Simulation summary

Task: estimate the harmonic transition-state theory on rev-vdW-DF2 result for the reaction H2* + Cl* → HCl* + H* on Sc/Si-terminated ScSi(010) (axes c < a < b) (remark: this method missed its lab check on barriers; freeing the products takes more than this barrier; probably too high; no saddle, and the path may rise further; a reactant or product has no intact minimum).
Answer: log10 of the forward rate constant in s⁻¹ (200 °C, per site at unit coverages) -7.3, log10 of the forward rate constant in s⁻¹ (300 °C, per site at unit coverages) -3.7 and log10 of the forward rate constant in s⁻¹ (400 °C, per site at unit coverages) -1.1

Task: estimate the harmonic transition-state theory on optB88-vdW//rev-vdW-DF2 result for the reaction Hf(CH3O)(MeCp)2(NH3)* → Hf(CH3O)(MeCp)2(NH2)* + H* on Hf/N-terminated HfN(100) (remark: the same calculation in rev-vdW-DF2 missed its lab check on barriers).
Answer: log10 of the forward rate constant in s⁻¹ (200 °C) 8.2, log10 of the forward rate constant in s⁻¹ (300 °C) 9.0, log10 of the forward rate constant in s⁻¹ (400 °C) 9.5 and log10 of the backward rate constant in s⁻¹ (300 °C, per site at unit coverages) -7.6

Q: What does harmonic transition-state theory on r²SCAN+rVV10//rev-vdW-DF2 give for the ALD surface step MoCl₄* + Al* → MoCl₃* + AlCl* on Mo(110) with 14.3 nm⁻² of preadsorbed Al (1.12 nm² cell) (remark: the same calculation in rev-vdW-DF2 missed its lab check on clean surfaces' barriers; it may split as it lands; the barrier may be too low, as DFT didn't follow the whole path; may be too fast, as any rise to the separated fragments isn't counted)?
A: The log10 of the forward rate constant in s⁻¹ (200 °C, per site at unit coverages) is 4.9, the log10 of the forward rate constant in s⁻¹ (300 °C, per site at unit coverages) is 6.4 and the log10 of the forward rate constant in s⁻¹ (400 °C, per site at unit coverages) is 7.4.

Task: estimate the harmonic transition-state theory on r²SCAN+rVV10//rev-vdW-DF2 result for the reaction CH3OH* + F* → CH3O* + HF* on Ru(0001) precovered with 11.8 F per nm² (1.02 nm² cell) (remark: the same calculation in rev-vdW-DF2 missed its lab check on clean surfaces' barriers; only an estimate, as no saddle converged).
Answer: log10 of the forward rate constant in s⁻¹ (200 °C, per site at unit coverages) 6.1, log10 of the forward rate constant in s⁻¹ (300 °C, per site at unit coverages) 7.3 and log10 of the forward rate constant in s⁻¹ (400 °C, per site at unit coverages) 8.1

Q: What does harmonic transition-state theory on r²SCAN+rVV10//rev-vdW-DF2 give for I elimination from adsorbed SiH₂I₂ to adsorbed SiH₂I on Si-terminated CoSi₂(111) carrying 3.4 EtCp/nm² (1.49 nm² cell) (remark: the same calculation in rev-vdW-DF2 missed its lab check on clean surfaces' barriers; the layer has a lower arrangement that the search missed; a lower path may have been missed; no saddle, and the path may rise further)?
A: The log10 of the forward rate constant in s⁻¹ (200 °C) is -9.5, the log10 of the forward rate constant in s⁻¹ (300 °C) is -5.3, the log10 of the forward rate constant in s⁻¹ (400 °C) is -2.4 and the log10 of the reaction probability per collision from the gas (300 °C, if the layer doesn't block it) is -18.3.

Task: estimate the harmonic transition-state theory on r²SCAN+rVV10//rev-vdW-DF2 result for the reaction Zr(N(CH3)2)2(Cp)* → Zr(N(CH3)2)2* + (Cp)* on Al-terminated D023-ZrAl3(110) (remark: the same calculation in rev-vdW-DF2 missed its lab check on barriers; the saddle has no imaginary mode on a rigid slab).
Answer: log10 of the forward rate constant in s⁻¹ (200 °C) -12.5, log10 of the forward rate constant in s⁻¹ (300 °C) -7.9, log10 of the forward rate constant in s⁻¹ (400 °C) -4.6 and log10 of the backward rate constant in s⁻¹ (300 °C, per site at unit coverages) -2.3

Q: What does harmonic transition-state theory on RPBE//rev-vdW-DF2 give for the reaction Cu(Me-amd)* → Cu* + Me-amd* on Al-terminated θ-CuAl2(001) precovered with 2.7 CH3CH(CH2)CH3 per nm² (1.46 nm² cell, Me-amd: N,N'-dimethylacetamidinate) (remark: the surface itself rearranges; the saddle has no imaginary mode on a rigid slab; the search may have missed a lower arrangement of the layer; may be too fast, as any rise to the separated fragments isn't counted)?
A: The log10 of the forward rate constant in s⁻¹ (200 °C) is 8.5, the log10 of the forward rate constant in s⁻¹ (300 °C) is 9.1 and the log10 of the forward rate constant in s⁻¹ (400 °C) is 9.6.

Task: estimate the harmonic transition-state theory on optB88-vdW//rev-vdW-DF2 result for CH₃OH* → CH₃O* + H* on Ir(111) already carrying 9.7 × 10¹⁴ O adatoms/cm² (1.03 nm² cell) (remark: the same calculation in rev-vdW-DF2 missed its lab check on clean surfaces' barriers; the layer rearranges into a higher form than its reference, and a lower one may exist; the barrier may be too high, as the path starts above the reactants' lowest state; the search may have missed a lower arrangement of the layer).
Answer: log10 of the forward rate constant in s⁻¹ (200 °C) -0.9, log10 of the forward rate constant in s⁻¹ (300 °C) 1.4, log10 of the forward rate constant in s⁻¹ (400 °C) 3.0 and log10 of the backward rate constant in s⁻¹ (300 °C, per site at unit coverages) 9.8

Q: What does harmonic transition-state theory on rev-vdW-DF2 give for the reaction SiH3N(CH3)2* → SiH2N(CH3)2* + H* on Si-terminated PtSi(011) (axes b < a < c) precovered with 3.8 CH3 per nm² (1.58 nm² cell) (remark: this method missed its lab check on clean surfaces' barriers; may be too fast, as any rise to the separated fragments isn't counted)?
A: The log10 of the forward rate constant in s⁻¹ (200 °C) is 8.3, the log10 of the forward rate constant in s⁻¹ (300 °C) is 9.0 and the log10 of the forward rate constant in s⁻¹ (400 °C) is 9.5.

Task: estimate the harmonic transition-state theory on optB88-vdW//rev-vdW-DF2 result for the splitting of an adsorbed CCHCHC molecule into 2 CHC adspecies on Al/Ru-terminated RuAl(110) (remark: the same calculation in rev-vdW-DF2 missed its lab check on barriers).
Answer: log10 of the forward rate constant in s⁻¹ (200 °C) 1.1, log10 of the forward rate constant in s⁻¹ (300 °C) 3.2, log10 of the forward rate constant in s⁻¹ (400 °C) 4.8 and log10 of the backward rate constant in s⁻¹ (300 °C, per site at unit coverages) 6.0

Q: What does harmonic transition-state theory on optB88-vdW//rev-vdW-DF2 give for the reaction SiH4* → SiH3* + H* on Co/Si-terminated CoSi(100) precovered with 1.3 iPr-amd per nm² (1.56 nm² cell, iPr-amd: N,N'-diisopropylacetamidinate) (remark: the same calculation in rev-vdW-DF2 missed its lab check on clean surfaces' barriers; it may split as it lands; the saddle has no imaginary mode on a rigid slab; the saddle is mainly another motion than the bond's breaking)?
A: The log10 of the forward rate constant in s⁻¹ (200 °C) is 11.9, the log10 of the forward rate constant in s⁻¹ (300 °C) is 12.0 and the log10 of the forward rate constant in s⁻¹ (400 °C) is 12.1.

Q: What does harmonic transition-state theory on rev-vdW-DF2 give for the surface reaction SiH₃N(CH₃)₂* → SiH₂N(CH₃)₂* + H* over IrSi(011), Si-terminated, axes b < a < c, with a preadsorbed Ir density of 19.1 per nm² (1.57 nm² cell) (remark: this method missed its lab check on clean surfaces' barriers; it may split as it lands; the saddle is mainly another motion than the bond's breaking; may be too fast, as any rise to the separated fragments isn't counted)?
A: The log10 of the forward rate constant in s⁻¹ (200 °C) is 11.7, the log10 of the forward rate constant in s⁻¹ (300 °C) is 11.8 and the log10 of the forward rate constant in s⁻¹ (400 °C) is 11.9.